crystal  case  theory  remark  log10 k<sub>fwd</sub> (s⁻¹) at 200 °C  log10 k<sub>fwd</sub> (s⁻¹) at 300 °C  log10 k<sub>fwd</sub> (s⁻¹) at 400 °C
cleavage of SiH<sub>4</sub>* into SiH<sub>3</sub>* and H* on CoSi(100) with Co/Si termination and 1.9 preadsorbed EtCp per nm²  1.56 nm² cell  harmonic transition-state theory on optB88-vdW//rev-vdW-DF2  the same calculation in rev-vdW-DF2 missed its lab check on clean surfaces' barriers; it may split as it lands; the saddle has no imaginary mode on a rigid slab; the saddle is mainly another motion than the bond's breaking  10.9  11.1  11.2